First-principles data

* bare Ru(0001) surface, reaction MoOF4 → MoF4* + O*, in-plane cell area 1.01 nm²: optB88-vdW//r2SCAN+rVV10 (remark: r2SCAN+rVV10 missed its lab check on barriers; a lower path may exist; a structure isn't fully relaxed; an unconfirmed saddle) apparent activation energy relative to the separated reactants -1.50 eV
* amorphous Al2O3 surface with an OH density of 7.2 nm⁻², reaction [C6H5S]* + Mo(CO)6 → [C6H5S]Mo(CO)5* + CO at a full inhibitor layer of benzenethiol (bound by PhSH + OH* → C6H5S* + H2O; 2.7 per nm²), in-plane cell area 1.11 nm²: optB88-vdW//r2SCAN+rVV10 (remark: not checked against measurements; from a constrained structure, not a true saddle; one patch of a glass that a learned potential made; the slab has a lower form) apparent activation energy relative to the separated reactants 0.23 eV, activation energy Ea referenced to the adsorbed state 1.30 eV
* amorphous SiO2 surface with an OH density of 4.1 nm⁻², reaction [C2H3O2]* + Mo(C6H6)2 → [C2H3O2]Mo(C6H6)* + C6H6 at a full inhibitor layer of acetic acid (bound by AcOH + OH* → C2H3O2* + H2O; 3.4 per nm²), less one molecule per cell,, in-plane cell area 1.45 nm²: HSE06-D3(BJ)//r2SCAN+rVV10 (remark: not checked against measurements; a structure isn't fully relaxed; from a constrained structure, not a true saddle; one patch of a glass that a learned potential made; the slab has a lower form) apparent activation energy relative to the separated reactants 1.40 eV
* amorphous Si3N4 film surface with NH2 and NH site densities of 4.3 and 4.3 nm⁻², respectively, reaction N-[C3H7Cl2Si]* + Ru(EtCp)2 → N-Ru(EtCp)* + [C3H7Cl2Si]EtCp (Ru(EtCp)2 = bis(ethylcyclopentadienyl)ruthenium) at a full inhibitor layer of trichloro(propyl)silane (bound by Si(nPr)Cl3 + H* → SiC3H7Cl2* + HCl; 2.6 per nm²), less one molecule per cell,, in-plane cell area 1.16 nm²: rev-vdW-DF2//r2SCAN+rVV10 (remark: not checked against measurements; a spectator ligand has slipped on or left its metal; from a constrained structure, not a true saddle; its edge-sharing tetrahedra may be unusually reactive; one patch of a glass that a learned potential made; the slab has a lower form) apparent activation energy relative to the separated reactants 3.03 eV, activation energy Ea referenced to the adsorbed state 3.70 eV
* bare W(110), reaction [C2H3O2]* + Hf(OtBu)4 → OtBu* + [C2H3O2]Hf(OtBu)3* (Hf(OtBu)4 = tetrakis(tert-butoxo)hafnium) at a full inhibitor layer of acetic acid (bound by AcOH → C2H3O2* + ½ H2; 7.4 per nm²), 1.48 nm² cell: optB88-vdW//r2SCAN+rVV10 (remark: not checked against measurements; a surface atom is drawn up, over an unknown barrier; from a constrained structure, not a true saddle) apparent activation energy relative to the separated reactants 7.20 eV, activation energy Ea referenced to the adsorbed state 8.22 eV